First-principles data

At the MS1 level, ZrNbMn4 in P-3m1 (remark: doubtful) shows a theoretical bandgap energy of 0.00 eV.